DFT results

LAK on r2SCAN geometries gives an O atom (bonded to 1 In, 1 Ga and 2 Zn; 3.20 Å from the defect) at an O vacancy holding two H (charge 0; as two H on metals; the missing O was bonded to 3 In and 1 Ga; nearest metals Ga at 1.7 Å, In at 2.1 Å, In at 2.3 Å, In at 2.6 Å and Zn at 3.4 Å) in amorphous form of InGaZnO4 (remark: such values missed their lab check; a learned potential made the glass) a ¹⁷O quadrupolar coupling constant C_Q of -2.80 MHz.